First-principles data

ordered AlAs0.75P0.25 in P-43m, #215, nickel at the aluminum position, 1 in 16 / r²SCAN / net spin magnetisation per cell: 3 μB / highest spin moment of any atom: 1.331 μB
2H-WSe2 in P63/mmc, under +1% of biaxial strain in the (0001) plane / LDA / calculated largest Eg near the Fermi energy: 0.793 eV / calculated energy separation between the highest filled and lowest empty states: 0.793 eV; vs experimental value: unstrained WSe2 (layer-type, P63/mmc): band gap 1.2 eV